Simulation summary

| Formula | Symmetry | System | Method | Remark | Result | measured |
|---|---|---|---|---|---|---|
| Hf2RuAu | Fm-3m | on the lattice of Hf2RuCu | PBEsol | - | density of states within about 0.2 eV of the Fermi energy 0.718 states/eV per atom; average vF 5.300 10⁵ m/s | - |
| SrLiZn | P4/nmm | on the lattice of SrMgZn | PBEsol | without LO-TO splitting | highest optical phonon frequency at Γ 281 cm^-1 | - |
| Mg5ZnO6 (magnesium zinc oxide) | P-6m2, hexagonal | -1% biaxial strain in the (11-20) plane | rigid-ion Morse (force field) | - | V/N 11.1 A^3/atom | - |
| Ga4AlSb5 (gallium aluminum antimonide) | Imm2, orthorhombic | - | r²SCAN-L | - | formation energy from the elements -0.23 eV/atom | - |
| SrAg2Si2 (strontium silver silicide) | I4/mmm, tetragonal | on the lattice of SrAg2Zn2 | HSE06 | - | calculated band gap 0.00 eV | - |
| CaSn2Sb (calcium tin antimonide) | P4/mmm, tetragonal | -4.5% biaxial strain in the (001) plane, other dimensions held | r2SCAN | - | lowest zone-centre optic mode frequency (negative when imaginary) 66.81 cm^-1 | - |
| BaPtGe3 | I4mm | - | MACE-MPA-0 (machine-learned potential) | without LO-TO splitting | highest optical phonon frequency at Γ 184 cm^-1 | - |
| CdSnZn2Te4 | I-4 | - | PET-OMAD-S (machine-learned potential) | - | lowest zone-centre optic mode frequency (negative when imaginary) 24.92 cm^-1 | - |
| greenockite (cadmium monosulfide) | - | +1.5% biaxial strain in the (11-20) plane | r2SCAN | - | unit cell dimension a 4.198 Å; length of lattice vector c 6.875 Å; ρ_calc 4.648 g/cm3; ⟨dNN⟩ 2.556 Å; smallest first-neighbour distance of cadmium 2.556 Å; largest Cd–ligand distance in the first coordination shell 2.567 Å | unstrained CdS (hexagonal, P63mc): a = 4.137 Å, density 4.82 g/cm³ (298 K) |
| HfTaNbRu3 intermetallic | P4mm, tetragonal | - | MACE-MPA-0 (machine-learned potential) | - | formation energy from the elements -0.43 eV/atom | - |
| Au4Fr4Se3S | Imm2, orthorhombic | at 1.5 GPa | DD-RSH-CAM+SOC | - | calculated band gap 3.12 eV | - |
| In2IBr | P-1, triclinic | - | r²SCAN+D3(BJ) | doubtful: it relaxed to a cell whose proportions differ from the given one's by over 8% | calculated minimum direct energy gap 0.086 eV | - |
| LuSc3Zn2In2 intermetallic | I4mm, tetragonal | - | r²SCAN+D3(BJ)-ATM | - | formation energy from the elements -0.49 eV/atom | - |
| GaAs (gallium monoarsenide) | - | +2% biaxial strain in the (110) plane | ωB97X | - | calculated band gap 4.99 eV | unstrained GaAs (F-43m): band gap 1.5 eV (0 K) |
| YSc2AlN4 (yttrium scandium aluminum nitride) | Pm, monoclinic | - | PBEsol on HSE06 bands with spin–orbit coupling | - | electron mobility averaged over all directions at 300 K 57.74 cm2/V·s; directionally averaged hole mobility at 300 K 62.54 cm2/V·s | - |
| Cs4TlBr5 (cesium thallium bromide) | I4, tetragonal | - | LAK | doubtful: it includes the strain energy of another functional's geometry | formation energy from the elements -1.96 eV/atom | - |
| SnSi3 (tin silicide) | Pmn2_1, orthorhombic | - | r2SCAN | - | lowest zone-centre optic mode frequency (negative when imaginary) 69.44 cm^-1; average lattice thermal conductivity at 300 K 41.13 W/(m·K); isotopically pure lattice thermal conductivity κ_pure at 300 K, averaged over x, y and z 45.51 W/(m·K) | - |
| Hf3S2Se2Te2 | P3m1 | -2.25% biaxial strain in the (0001) plane, other dimensions held | rVV10 | - | density of states within about 0.2 eV of the Fermi energy 0.255 states/eV per atom; E(ε) − E(0) 9.977 meV/atom; mean in-plane stress σ∥ (positive = tensile) -2.710 GPa | - |
| HgMgSi2P4 | I-4, tetragonal | - | MN15-L | - | mh* (harmonic average over directions) 0.739 m_e | - |
| BeMg4Se2Te3 | Imm2, orthorhombic | - | HSE06 | - | V/N 28.3 A^3/atom | - |
| IrRh intermetallic | R-3m, rhombohedral | - | RPA@r²SCAN | - | formation energy from the elements -0.06 eV/atom | - |
| B2NP | P-4m2 | +3% biaxial strain in the (110) plane | PBEsol | - | lowest zone-centre optic mode frequency (negative when imaginary) 246.9 cm^-1 | - |
| Fr2NaGaF6 (francium sodium gallium fluoride) | Fm-3m, cubic | on the lattice of Fr2NaInF6 | PET-MAD-S 1.6 (machine-learned potential) | without LO-TO splitting | highest optical phonon frequency at Γ 416 cm^-1 | - |
| SiGe | Pmma, orthorhombic | +4.5% biaxial strain in the (010) plane | PBEsol | - | E(ε) − E(0) 45.39 meV/atom; mean in-plane stress σ∥ (positive = tensile) 7.149 GPa | - |